r2SCAN gives a self-trapped hole (STH) in brookite O2Ti [Pbca] an energy gain of the trapped state over the delocalized state of 0.23 eV, a height of the level above the top of the valence band of 1.12 eV, a lattice deformation energy of 0.89 eV and a migration barrier of 0.09 eV.
r2SCAN predicts that a self-trapped hole (STH) in LiNbO2 [R3m] (remark: no self-trapped carrier was found) has an energy gain of the trapped state over the delocalized state of 0.00 eV.
r2SCAN gives a self-trapped hole (STH) in m-O2Zr an energy gain of the trapped state over the delocalized state of 0.36 eV, a height of the level above the top of the valence band of 1.11 eV, a lattice deformation energy of 0.75 eV and a migration barrier of 0.04 eV.
r2SCAN predicts that a self-trapped hole in defect chalcopyrite HgAl2Se4 [I-4] has an energy gain of the trapped state over the delocalized state of 0.24 eV, a height of the level above the top of the valence band of 0.99 eV and a lattice deformation energy of 0.75 eV.